Calculations on Zn substituting for Al in Sr2CaPt7Al2 (C2/m) (1 in 6) with DFT (r2SCAN) yield an energy of substitution of 1.07 eV.
Calculations on BaMg2P2O8 (P-3) with DFT (PBEsol) yield a Hill-averaged shear modulus GH of 24.72 GPa, a VRH Young's modulus of 66.68 GPa, a stiffness matrix element C11 of 113.5 GPa, a stiffness matrix element C12 of 57.60 GPa, a stiffness matrix element C13 of 54.41 GPa and a stiffness matrix element C33 of 103.3 GPa.
With DFT (PBEsol), we obtain for a (100) slab of NbNi₈ (I4/mmm) (7.5 Å film) a workfunction of 4.85 eV.
With HISS, we obtain for a (112̄0) surface slab of Ni₂Ga₂Al (about 8 Å thick (on the ordered crystal's own axes), with Si for the outermost Al) a density of states within about 0.2 eV of the Fermi energy of 0.316 states/eV per atom.
With r2SCAN+D3(BJ), we obtain for CaCu₂Zn₂ (I4/mmm) a density of states within about 0.4 eV of the Fermi energy of 0.437 states/eV per atom.
With hybrid DFT (HSE06), we obtain for Mg(Zn) (site 3 of 3) in SrCa₂Zn₉ (C2/m) (1 in 27) an energy of substitution of 0.25 eV.
Calculations on Nb(Ta)⁰ (site 2 of 2) in Ta₂Nb₃VC₃ (P3m1) (36-atom cell) with DFT (PBEsol) yield a density of states within about 0.4 eV of the Fermi energy of 0.483 states/eV per atom.
With optB86b-vdW, we obtain for Si(Ge) in MgLa₂GeO₆ (R3̄) (1 in 4) (remark: doubtful: it includes the strain energy of another functional's geometry) an energy of substitution of -3.20 eV.
With DFT (PBEsol), we obtain for a (101) surface slab of PtTe (about 14 Å thick, with O for the outermost Te) a ⟨dNN⟩ of 2.386 angstrom, a thickness excluding van der Waals radii of 9.819 angstrom and a separation between a replacement atom and the closest atom in the rest of the thin film of 1.979 angstrom.
Calculations on a (110) slab of MgV₂Ir₃ (P4/mmm) (9.9 Å film) with r2SCAN+SOC yield a density of states within about 0.2 eV of the Fermi energy of 0.847 states/eV per atom.
With DFT (PBEsol), we obtain for RhCu₂Al₄ (Cmmm) a density of states within about 0.4 eV of the Fermi energy of 0.231 states/eV per atom.
Calculations on NbTe3 (P21/m) with HSE06+D3(BJ) yield a density of states within about 0.4 eV of the Fermi energy of 0.316 states/eV per atom.